HSEsol gives IrAlO4 in No. 65 (remark: doubtful: it includes the strain energy of another functional's geometry) an energy relative to the I41md ordering of 63.63 meV/atom.
LAK gives ZrSnO4 in No. 113 (remark: doubtful: it includes the strain energy of another functional's geometry) an energy relative to the I41md ordering of -0.258 meV/atom.